First-principles data

TiAlAs (space group Fdd2), (010) surface, 8.9 Å film
functional: PET-OMat-S (machine-learned potential)
surface energy γ: 1.3 J m-2

(11-20)-oriented CrN surface (space group P-6m2), 6.6 Å thin film
functional: GGA-PBE
remark: doubtful: it includes the strain energy of another functional's geometry
surface energy γ: 2.6 J m-2

(110)-oriented CsCl-type PdIn surface, 11.5 Å thin film
functional: MACE-MPA-0 (machine-learned potential)
surface energy γ: 0.7 J m-2

CuPt-ordered In2AsSb (space group R3m), (11-20) surface, 8.9 Å film
functional: GGA-PBEsol
surface energy γ: 0.4 J m-2

(010)-oriented HfTi2N3 surface (space group C2/c), 13.8 Å thin film
functional: GGA-PBE
remark: doubtful: it includes the strain energy of another functional's geometry
surface energy γ: 2.7 J m-2

2H-AuAlO2 (space group P63/mmc), (11-20) surface, 7.3 Å film
functional: AM05
remark: doubtful: it includes the strain energy of another functional's geometry
surface energy γ: 1.6 J m-2

(11-20)-oriented TiTaCAl surface (space group R3m), 4.6 Å thin film
functional: PET-MAD-S 1.6 (machine-learned potential)
surface energy γ: 2.8 J m-2

(11-20)-oriented TaSiC2 surface (space group R3m), 6.4 Å thin film
functional: r²SCAN
remark: doubtful: it includes the strain energy of another functional's geometry
surface energy γ: 2.0 J m-2

(001)-oriented fcc Pt surface, 9.9 Å thin film
functional: GGA-PBE
remark: doubtful: it includes the strain energy of another functional's geometry
surface energy γ: 1.9 J m-2
lab value: Pt (Fm-3m): mean surface energy = 2.28 J/m² (at the melting point)

ZrFePdSi2 (space group I-4m2), (100) surface, 5.8 Å film
functional: PBE+rVV10L
remark: doubtful: it includes the strain energy of another functional's geometry
surface energy γ: 2.4 J m-2

(100)-oriented AlGa2N3 surface (space group Imm2), 7.9 Å thin film
functional: r²SCAN
surface energy γ: 2.2 J m-2

(11-20)-oriented Ca2Zn2S3Se surface (space group P3m1), 8.3 Å thin film
functional: r²SCAN
remark: doubtful: it includes the strain energy of another functional's geometry
surface energy γ: 0.4 J m-2